{"compound": "α-cristobalite SiO2(101) with 4.9 single silanols per nm²", "system": "band of the bend of OH bonded to Ta (mixed with the torsion of OH bonded to Ta; Ta-O stretch of OH bonded to Ta; the highest in wavenumber of 3 such; one mode per cell) at the reacting site before the step Ta-O-H* + HfCl4 → Ta-O-HfCl3* + HCl (earlier: TaCl5 binds at O-H and loses Cl as HCl, then H2O replaces the grafted group's Cl with OH, releasing HCl (four times)), 1.6 nm² cell", "method": "r2SCAN+rVV10", "remark": "such values missed their lab check in r2SCAN+rVV10", "vibrational frequency in the harmonic approximation [cm-1]": 807}